DFT results

Calculations on O incorporated on the Sb sublattice in indium antimonide (InSb) (under the most favourable growth conditions for the dopant, Δμ_O = -3.19 eV and Δμ_Sb = -0.41 eV relative to the elemental phases) with r2SCAN+rVV10 with HSE06 band edges (remark: an unsure finite-size correction; not checked against measurements) yield a defect formation energy ΔH<sub>D</sub>,q (q = -1, E<sub>F</sub> = E<sub>V</sub>) of 2.86 eV.

Calculations on gaseous SiMe2(iBu) (name: isobutyldimethylsilicon) with ωB97M-V//ωB97X-D3(BJ) yield an EA_adiab of 1.02 eV.

With rev-vdW-DF2, we obtain for CH<sub>3</sub>CH(CH<sub>3</sub>)NCHCHNC(CH<sub>2</sub>)CH<sub>3</sub> adsorbate on Ni-terminated δ-Ni<sub>2</sub>Si(100) (lattice axes b < a < c) (remark: this method missed its lab check on binding energies) an adsorption free energy in the harmonic approximation at 200 °C and 10 Pa of -1.39 eV, an adsorption free energy in the harmonic approximation at 300 °C and 10 Pa of -1.04 eV and an adsorption free energy in the harmonic approximation at 400 °C and 10 Pa of -0.69 eV.

With LAK on r2SCAN geometries, we obtain for an In atom (bonded to 5 O at 2.02 to 2.19 Å) in low-density a-InGaZnO<sub>4</sub> model with ρ = 5.24 g·cm⁻³ (pristine, quenched model 8) (remark: such values missed their lab check, which had only other elements; a learned potential made the glass) a quadrupole coupling constant C_Q of ¹¹⁵In of -229 MHz.

With HSE06 on r2SCAN+rVV10 geometries, we obtain for AlN:Ge with compensating cation vacancies, layered hexagonal with the layers fixed flat, cation-site fractions 6.25% Ge and 2.08% vacant (cell and ions relaxed to zero stress, single Al<sub>44</sub>Ge<sub>3</sub>N<sub>48</sub> SQS cell) (remark: not checked against measurements) a valence-band maximum relative to that of the wurtzite phase, aligned at the anions of -0.13 eV and a conduction-band offset relative to the wurtzite phase, aligned at the anions of 0.13 eV.

With CCSD(T) with measured sublimation enthalpies and rev-vdW-DF2's formation energy of the solid, we obtain for the reaction 2 Ru(CO)5(g) + Si3H8(g) → Ru2Si3(s) + 10 CO(g) + 4 H2(g) an enthalpy change of the reaction at 298 K of -0.45 eV.

Calculations on an isolated pair of neutral Na and V atoms (lowest electronic state found, spin-unrestricted) with scalar-relativistic r2SCAN yield a ⟨S^2⟩ at 1 Å separation of 6.13, a ⟨S^2⟩ at 1.1 Å separation of 6.14, a ⟨S^2⟩ at 1.2 Å separation of 6.14, a ⟨S^2⟩ at 1.3 Å separation of 6.15, a ⟨S^2⟩ at 1.4 Å separation of 6.15 and a ⟨S^2⟩ at 1.5 Å separation of 6.17.

Calculations on gaseous Ge(tBu)Cl3⁺ (doublet, cation of: (tert-butyl)trichlorogermane) with ωB97X-D3(BJ) yield a Ge Hirshfeld charge of 0.49 e, a t-butyl Hirshfeld charge of 0.51 e, a net charge on each Cl atom from Hirshfeld population analysis of 0.00 e, a Hirshfeld ρ<sub>s</sub>(Ge) of 0.20, a Hirshfeld spin population on the tert-butyl ligand of 0.60 and an integrated spin density on each Cl atom (Hirshfeld partitioning) of 0.07.

With rev-vdW-DF2, we obtain for the CH<sub>2</sub>CH(C)O + O → CHCH(C)O + OH reaction with all species adsorbed on Mo(111) (remark: this method missed its lab check) a ΔE‡ from the separately adsorbed reactants of 1.55 eV.

With ωB97M-V//ωB97X-D3(BJ), we obtain for the gas-phase dissociation HNSi⁺ → NH + Si⁺ (parent molecule: iminosilylene) (remark: not checked against measurements) a dissociation energy at 0 K of 4.46 eV.

Calculations on Si replacing Al at the 180° (11-20) DW in wurtzite-phase AlN (armchair polarity-inversion boundary, defect charge +1, one per 107 Å² of interface, migration without kinks or bulging) with PBEsol on r2SCAN+rVV10 geometries (remark: not checked against measurements) yield a domain-wall motion barrier without the defect, for the same wall area of 1.873 eV.

Calculations on C on O's site next to a vacancy of O in monoclinic HfO2 (P21/c) (charge +1, spin 1/2, on the O site with 4 Hf at a mean 2.20 Å and the O site with 3 Hf at a mean 2.08 Å, about C1 symmetry, nucleus: Hf with 6 O at 2.05 to 2.23 Å and 1 C at 2.34 Å, 2.34 Å from the atom with the most spin) with PBEsol on HSE06 geometries (remark: this charge is never the stable one; the isotropic part lacks core polarization) yield an isotropic hyperfine coupling constant of ¹⁷⁷Hf of 63.1 MHz and a ¹⁷⁷Hf anisotropic hyperfine parameter b (A∥ = a + 2b) of 11.3 MHz.

Calculations on the reaction Ir(CH2CHCHCH2)Cp(g) + 1/2 H2(g) → Ir(s) + CpH(g) + CH2CHCHCH2(g) with optB88-vdW//rev-vdW-DF2 (remark: this method missed its lab check, putting depositions too far uphill) yield a ZPE-uncorrected reaction energy (electronic energies only) of -0.72 eV, a reaction free energy at 200 °C with each gas at 1 bar of -1.28 eV, a reaction free energy at 300 °C with each gas at 1 bar of -1.40 eV and a reaction free energy at 400 °C with each gas at 1 bar of -1.52 eV.

Calculations on SiCl-covered Si-terminated TaSi<sub>2</sub>(10-12) (slab area 1.53 × 10⁻¹⁴ cm² per cell) with rev-vdW-DF2 yield a work function at an adsorbate density of 0.7 nm⁻² of 5.04 eV, a mean Bader partial charge summed over each adsorbate, at 0.7 adsorbates per square nanometer of -0.33 e, a work function at an adsorbate density of 2.6 nm⁻² of 5.17 eV, a mean Bader partial charge summed over each adsorbate, at 2.6 adsorbates per square nanometer of -0.27 e, a work function at an adsorbate density of 3.9 nm⁻² of 5.27 eV and a mean Bader partial charge summed over each adsorbate, at 3.9 adsorbates per square nanometer of -0.27 e.

With PBEsol (partly with r2SCAN force constants) + T-matrix and Boltzmann transport, we obtain for C on Ga's site in zinc-blende GaP (F-43m) (charge +1, no free-carrier scattering, 1e20 defects/cm³) (remark: the same calculation in r2SCAN missed its lab check on dopants that give free carriers; the defect's scattering is probably a little low) a mean inverse phonon lifetime at 0.5 THz from defect-induced force-constant changes alone of 0.0033 ns⁻¹, a mean inverse phonon lifetime at 1 THz from defect-induced force-constant changes alone of 0.067 ns⁻¹, a mean inverse phonon lifetime at 1.5 THz from defect-induced force-constant changes alone of 0.62 ns⁻¹, a mean inverse phonon lifetime at 2 THz from defect-induced force-constant changes alone of 5.2 ns⁻¹ and a mean inverse phonon lifetime at 3 THz from defect-induced force-constant changes alone of 50 ns⁻¹.

With ωB97X-D3(BJ), we obtain for the pre-reaction complex of the gas-phase ligand exchange TaBr<sub>5</sub> + Al(C<sub>2</sub>H<sub>5</sub>)<sub>3</sub> → Ta(C<sub>2</sub>H<sub>5</sub>)Br<sub>4</sub> + Al(C<sub>2</sub>H<sub>5</sub>)<sub>2</sub>Br (spin-zero state) a length of the Ta–Br bond that is cleaved in the reaction of 2.57 angstrom, a Mayer bond order of the reaction's scissile Ta–Br bond of 0.85, a length of the Al–C bond that is cleaved in the reaction of 2.00 angstrom, a Mayer bond order of the reaction's scissile Al–C bond of 0.85, a Ta–C distance (bond formed in the reaction) of 2.69 angstrom and a Mayer bond order of the Ta–C bond formed in the reaction of 0.32.

Calculations on the gas-phase ion-pair formation e⁻ + MoCp2(OH)2 → MoCp(OH)2⁺ + Cp⁻ + e⁻ with B2GP-PLYP-D3(BJ)//ωB97X-D3(BJ) (remark: not checked against measurements; a ground state's spin is unsure) yield a minimum energy thermochemically required for the reaction at 0 K of 7.08 eV.

With r2SCAN meta-GGA, we obtain for a freestanding 1.74-nm-thick (110)-oriented thin film of silver (Ag) (Fm-3m) (12 atomic layers thick, [1-10] transport direction, T = 300 K) (remark: not checked against measurements) a width-normalized ballistic conductance at ΔE<sub>F</sub> = -0.2 eV of 20.1 G₀/nm, a width-normalized ballistic conductance at ΔE<sub>F</sub> = -0.1 eV of 20.3 G₀/nm, a width-normalized ballistic conductance at ΔE<sub>F</sub> = +0.1 eV of 20.6 G₀/nm and a width-normalized ballistic conductance at ΔE<sub>F</sub> = +0.2 eV of 20.6 G₀/nm.

Calculations on gaseous SiCl3(Me-amd) (Me-amd: N,N'-dimethylacetamidinato) with PBE0-D3(BJ) yield a molecular dipole of 7.37 D, an E(HOMO) of -7.14 eV, a calculated ΔE<sub>HOMO</sub>-LUMO of 6.40 eV, a zero-point correction of 363.5 kJ mol⁻¹, a S°_298 of 482 J/(mol K) and a harmonic wavenumber of the strongest infrared band of 1544 cm^-1.

Calculations on the aqueous reaction Si(NH2)3(N(SiH3)2) + H2SO4 → Si(NH2)3(OS(O)2(OH)) + SiH3(NHSiH3) (undissociated molecules at 1 mol/L in pure water, no explicit solvent) with PBE0-D3(BJ)/SMD//B3LYP-D4 (remark: checked against only a few measurements) yield a Gibbs free energy of reaction at 25 °C of -117.4 kJ mol⁻¹.

With HSE06 on r2SCAN geometries, we obtain for an O atom (bonded to 1 In and 2 Ga at 1.85 to 2.07 Å) (the lower in coupling of 2 such) in In-Ga-O in the amorphous phase (In:Ga at. ratio 1:2) (pristine, quenched model 1) (remark: such values missed their lab check; a learned potential made the glass) a ¹⁷O quadrupole coupling C_Q (eQV_zz/h) of 4.83 MHz.

With DD-PBE0 on HSE06 geometries, we obtain for As on Si's site next to C on O's site in α-quartz SiO2 (P3221) (charge 0, spin 1/2, about C1 symmetry, nucleus: Si with 3 O at 1.60 to 1.63 Å and 1 C at 1.85 Å, 1.85 Å from the atom with the most spin) (remark: the isotropic part lacks core polarization) an isotropic ²⁹Si hyperfine parameter A<sub>iso</sub> of 54.4 MHz and an anisotropic ²⁹Si hyperfine constant b (A∥ = a + 2b) of -2.13 MHz.

Calculations on GeO<sub>2</sub>/Ge(001) interface with a nearby oxygen vacancy (within a-GeO<sub>2</sub>, 0.1 Å beyond interface 2, first shell of 2 Ge) with HSE06 hybrid DFT (remark: one site in one model; this method missed its lab check) yield an effective Hubbard correlation energy U of the defect at charge -1 of -1.27 eV.

With PBE0-D3(BJ), we obtain for the gas-phase reaction Y(iBu)3 → Y(iBu)2 + iBu a R(Y-C_LG) in the reactant, LG = leaving group of 2.353 angstrom, a Wiberg-Mayer bond order to the leaving group (total) of 0.71, a relaxed force constant (1/compliance constant) of the scissile bond of 143 N/m, a Σq_Bader over the atoms of the leaving ligand, reactant state of -0.65 e and a vertical bond dissociation energy, electronic energy only of 321 kJ mol⁻¹.